Computed values

At the phonons alone in PBEsol, with the spins held in order, at 300 K level, tetragonal MnPd4Au4 in I4/mmm, no. 139 shows a phonon-limited electron mean free path at 300 K of 48.8 nm and an intrinsic (phonon-limited) resistivity ρ at 300 K of 2.60 uOhm cm.